Computed values

In experiments on Co2AlFe (L2_1, Fm-3m), the saturation moment per atom is 1.32 μB (4 K). Calculations on Co$_2$AlFe (P4/mmm) with PW91 yield a magnetization M of 1.22 μB/atom. With PBE, we obtain for the CoNiCu(010) surface (Imm2) (7.2 Å thick film) a magnetization M of 0.80 μB/atom. Calculations on the CaMnBi$_2$(100) surface (P4/nmm) (4.5 Å thick film) with PBE (remark: not the ground state) yield a magnetization M of 1.00 μB/atom. Calculations on Fe2AsI (P4mm) with PBE+rVV10L yield a magnetization M of 1.15 μB/atom. Calculations on the (111) face of nickel (Ni) (Fm$\bar{3}$m) (9.9 Å thick film) with PBE yield a magnetization M of 0.67 μB/atom. Calculations on RhCoAl$_2$ (P4/mmm) with r2SCAN yield a magnetization M of 0.09 μB/atom. Calculations on a 2D sheet of nickel oxide (NiO) with PBEsol yield a magnetization M of 0.52 μB/atom. Calculations on TiBiSc2O6 (R3) with HSE06 yield a magnetization M of 0.10 μB/atom. Calculations on a sheet of NiPSe2S with r2SCAN (remark: not the ground state) yield a magnetization M of 0.40 μB/atom. With PBE+rVV10L, we obtain for a (110)-oriented slab of cobalt (Co) (approximately 8 Å thick, with Ir on the outermost Co sites) a magnetization M of 1.26 μB/atom. Calculations on the (001) face of diiron silicide (Fe$_2$Si) (I4/mmm) (17.6 Å thick film) with PBEsol yield a magnetization M of 0.90 μB/atom. Calculations on Fe$_2$CoNi (P4/mmm) with r2SCAN yield a magnetization M of 2.07 μB/atom.